## monoclinic Hf-Zr-Zn-In compound Hf₃ZrZn₂In₅ (space group Pm)
DFT-r2SCAN results
average volume per atom: 20 Å³/atom

## monoclinic potassium tin telluride K₂Sn₃Te₅ (space group C2/m)
DFT-r2SCAN results
average volume per atom: 38 Å³/atom

## Sc2Ag3 (space group I4/mmm)
SG4 results
average volume per atom: 19 Å³/atom

## tetragonal Sc-Nb compound ScNb₈ (space group I4/mmm)
DFT-HSE06 results
average volume per atom: 19 Å³/atom